Computed values

[HSEsol] GaPPt₅ (P4/mmm, tetragonal), [110] axis strained uniaxially by -4.5%: theoretical E_g = 0.00 eV
[r2SCAN+D3(BJ)] Al2Cl2I3Br (P1): ΔE_f = -1.30 eV per atom